Computed values

According to r²SCAN on HSE06 geometries, a Zn substitutional on Ga paired with a Mn substitutional on Ga in wurtzite GaN in P6₃mc (charge 0, spin 3/2, about Cs symmetry, nucleus: Ga with 4 N at 1.93 to 2.00 Å, 3.18 Å from the atom with the most spin) (remark: the isotropic part lacks core polarization; in a test radical the isotropic part was over 25% off the all-electron value) has a Fermi contact term for ⁶⁹Ga of 20.3 MHz and a Ga-69 dipolar hyperfine constant A_dip (A∥ = A_iso + 2A_dip) of 0.96 MHz.